DFT-r2SCAN gives monoclinic Pb2Zr11N10 in No. 12 a ΔEf of -1.70 eV per atom.
r²SCAN+rVV10 gives rhombohedral Sr5TeSe4 in No. 166 a ΔEf of -2.31 eV per atom.
rev-vdW-DF2 predicts that rhombohedral Pt2Te3 in No. 166 has a ΔEf of -0.37 eV per atom.
DFT-r2SCAN gives tetragonal CuMg8Zn6AlSe16 in No. 121 a ΔEf of -1.12 eV per atom.
DFT-r2SCAN gives ZnGaIr4Te4 in P-3m1 a ΔEf of -0.15 eV per atom.
DFT-r2SCAN gives NaLi5Ga7AlSb2Te12 in P1 a ΔEf of -0.67 eV per atom.
DFT-r2SCAN predicts that tetragonal Ba5Tl3O in No. 129 has a ΔEf of -0.94 eV per atom.
DFT-r2SCAN predicts that orthorhombic Ba4Sb2O in No. 62 has a ΔEf of -1.74 eV per atom.
DFT-r2SCAN gives hexagonal W2B2C in No. 194 a ΔEf of -0.29 eV per atom.
DFT-r2SCAN gives orthorhombic CdSc2O4 in No. 63 a ΔEf of -3.06 eV per atom.
DFT-r2SCAN gives MgAl2SnN4 in Pc a ΔEf of -1.06 eV per atom.
DFT-r2SCAN gives cubic Lu3Ru4Ge13 in No. 223 a ΔEf of -0.38 eV per atom.
DFT-r2SCAN predicts that orthorhombic BaSrLaInO5 in No. 62 has a ΔEf of -2.81 eV per atom.
DFT-r2SCAN gives rhombohedral Y2Ru3Ga in No. 166 a ΔEf of -0.46 eV per atom.
DFT-r2SCAN predicts that triclinic La3YSi4O13 in No. 2 has a ΔEf of -3.39 eV per atom.
DFT-r2SCAN predicts that monoclinic La2AuAs4 in No. 6 has a ΔEf of -1.01 eV per atom.
r²SCAN+U gives cubic V2SiO4 in No. 227 a ΔEf of -2.61 eV per atom.
DFT-r2SCAN gives tetragonal Hf3Nb2Sb3 in No. 123 a ΔEf of -0.45 eV per atom.
DFT-r2SCAN predicts that trigonal Au2Al3Bi in No. 164 has a ΔEf of -0.36 eV per atom.
r²SCAN+U gives monoclinic Ni5Al2O8 in No. 12 a ΔEf of -1.91 eV per atom.
rev-vdW-DF2 gives CdSn23O36 in P1 a ΔEf of -1.57 eV per atom.
r²SCAN+rVV10 predicts that tetragonal Cu3Te3I in No. 113 (no spin) has a ΔEf of -0.02 eV per atom.
DFT-r2SCAN predicts that CuGe64 in R-3m has a ΔEf of 0.03 eV per atom.
DFT-HSE06 predicts that CaCdO2 in Fd-3m has a ΔEf of -2.03 eV per atom.